Calculated properties

[PBEsol] intermetallic V₃Cr(0 1 0) slab (Immm, no. 71), 6.2 Å film: surface energy = 3.0 J/m2
[r2SCAN] AsTe2 (P-3m1), (0001) surface, 10.9 Å film: surface energy = 0.3 J/m2
[HSE06] intermetallic TiAgAl₂(1 0 0) slab (I-4m2, no. 119), 3.9 Å film (remark: doubtful: it includes the strain energy of another functional's geometry): surface energy = 1.7 J/m2
[r2SCAN] thorium nitride fluoride (ThNF) (R-3m, no. 166), (10-10) face, 3.4 Å film: surface energy = 1.3 J/m2